First-principles data

1. Nb<sub>2</sub>Rh<sub>2</sub>In in P4/mbm, #127: DFT-r2SCAN unscreened plasma frequency 3.69 eV, RMS Fermi velocity 3.93 ×10⁵ m/s, figure of merit ρ<sub>0λ</sub> 15.1 ×10⁻¹⁶ Ω m², lowest plasma frequency ω<sub>p</sub> 3.58 eV, maximum plasma frequency 3.92 eV, ρλ product along the best axis 12.9 ×10⁻¹⁶ Ω m²
2. La4As2TeS in Imma: r2SCAN+rVV10 unscreened plasma frequency 3.44 eV, RMS Fermi velocity 5.83 ×10⁵ m/s, figure of merit ρ<sub>0λ</sub> 25.7 ×10⁻¹⁶ Ω m², lowest plasma frequency ω<sub>p</sub> 3.36 eV, maximum plasma frequency 3.57 eV, ρλ product along the best axis 24.4 ×10⁻¹⁶ Ω m²
3. Zr<sub>5</sub>Ni<sub>2</sub>Al in I4/mmm, #139: DFT-r2SCAN unscreened plasma frequency 3.09 eV, RMS Fermi velocity 3.06 ×10⁵ m/s, figure of merit ρ<sub>0λ</sub> 17.1 ×10⁻¹⁶ Ω m², lowest plasma frequency ω<sub>p</sub> 1.81 eV, maximum plasma frequency 3.56 eV, ρλ product along the best axis 13.3 ×10⁻¹⁶ Ω m²
4. Zr<sub>2</sub>TiNiPd<sub>3</sub>As<sub>4</sub> in Pm, #6: DFT-r2SCAN unscreened plasma frequency 0.83 eV, RMS Fermi velocity 2.08 ×10⁵ m/s, figure of merit ρ<sub>0λ</sub> 159 ×10⁻¹⁶ Ω m², lowest plasma frequency ω<sub>p</sub> 0.61 eV, maximum plasma frequency 0.97 eV, ρλ product along the best axis 114 ×10⁻¹⁶ Ω m²